Cd3BiNAs2 in P-6m2, at 3 GPa by LDA → DOS within ~0.2 eV of EF 0.240 states/eV per atom